Compound	Space group	Case	Functional	Remark	Change in relaxed work of separation per Si atom (bulk-to-surface segregation energy, negative if embrittling) [eV]	Relative shift of the relaxed separation work from the pure-crystal value [%]	Energy per unit cross-sectional area to cleave into two relaxed surfaces [J m⁻²]
AlN	P6₃mc, hexagonal	cleavage along a (101̄0) plane doped with Si at Al sites, wurtzite, 1.62 Si atoms/nm² (1 per 4 primitive surface cells), charge-neutral supercell, cleaved across an interlayer spacing of 1.79 Å, both faces terminated by Al and N	r²SCAN+rVV10 on r²SCAN geometries	not checked against measurements; may depend on the slab's thickness	-2.81	-13.9	4.51
CoSi₂	Fm3̄m, cubic	cleavage along a (111) plane doped with Si at Co sites, CaF2-prototype structure, sheet of 2.05 Si/nm² or 1 per 4 planar primitive cells, uncharged cell, separation between adjacent atomic planes 1.53 Å apart, Si as the topmost atom on each side	RPBE on rescaled r²SCAN geometries	not checked against measurements	-0.76	-9.2	2.38